First-principles data

Compound & Space group & Functional & Result \\
\hline
CsCa(CO3)F & P-62m & r2SCAN & elastic constant (C11) 99.9 GPa; elastic constant (C12) 38.1 GPa; elastic constant (C13) 30.0 GPa; elastic constant (C33) 95.1 GPa; elastic constant (C44) 22.7 GPa \\
AgC₄N₃ & No. 46 & r2SCAN+rVV10 and r2SCAN & elastic constant (C44) 9.3 GPa; elastic constant (C55) 0.6 GPa; elastic constant (C66) 4.9 GPa \\
MgAl₂TiO₆ (magnesium aluminum titanium oxide) & No. 146 & r2SCAN & elastic constant (C15) 4.1 GPa \\
MgBe2Se3 & Cc & r2SCAN & elastic constant (C44) 35.1 GPa; elastic constant (C55) 29.6 GPa; elastic constant (C66) 38.8 GPa; elastic constant (C15) 12.2 GPa; elastic constant (C25) -9.4 GPa; elastic constant (C35) -0.5 GPa \\
Ag₂ZnIn₂S₅ (silver zinc indium sulfide) & No. 8 & r2SCAN & elastic constant (C46) -4.4 GPa \\
Sr2MgZrS5 & Cmc21 & r2SCAN & elastic constant (C44) 27.5 GPa; elastic constant (C55) 23.2 GPa; elastic constant (C66) 32.3 GPa \\
Cd2Ge2As3P & C2 & r2SCAN+rVV10 and r2SCAN & elastic constant (C46) 0.6 GPa \\
S₃SeSn₂ & No. 8 & r2SCAN+rVV10 and r2SCAN & elastic constant (C11) 33.3 GPa; elastic constant (C12) 15.8 GPa; elastic constant (C13) 28.5 GPa; elastic constant (C22) 128 GPa; elastic constant (C23) 30.1 GPa; elastic constant (C33) 88.6 GPa \\
N-melilite (N₄O₃Si₃Y₂) & - & r2SCAN & elastic constant (C11) 326 GPa; elastic constant (C12) 126 GPa; elastic constant (C13) 88.3 GPa; elastic constant (C33) 293 GPa; elastic constant (C44) 86.7 GPa; elastic constant (C66) 128 GPa \\
Hf₂Ni₂InBi intermetallic & No. 122 & r2SCAN & elastic constant (C11) 241 GPa; elastic constant (C12) 71.5 GPa; elastic constant (C13) 70.2 GPa; elastic constant (C33) 236 GPa; elastic constant (C44) 69.1 GPa; elastic constant (C66) 69.2 GPa \\
BaIrO₆Te & No. 149 & r2SCAN and HSE06 & elastic constant (C11) 202 GPa; elastic constant (C12) 114 GPa; elastic constant (C13) 56.1 GPa; elastic constant (C33) 113 GPa; elastic constant (C44) 33.8 GPa; elastic constant (C15) -15.1 GPa \\
BeGeSb₂ & No. 122 & r2SCAN+rVV10 and r2SCAN & elastic constant (C11) 101 GPa; elastic constant (C12) 41.2 GPa; elastic constant (C13) 38.8 GPa; elastic constant (C33) 102 GPa; elastic constant (C44) 50.6 GPa; elastic constant (C66) 52.2 GPa \\